Calculations on a C atom (bonded to 2 C and N, and to Cu of the surface) of intact adsorbed aniline on bare Cu(100) (coverage 0.99 per nm²) with PBEsol ΔSCF on r2SCAN+rVV10 geometries (remark: not checked against measurements) yield a core-level C 1s binding-energy shift (relative to C bonded to N and 2 C in gaseous aniline, after adding the adsorbate-free surface's work function) of -0.87 eV.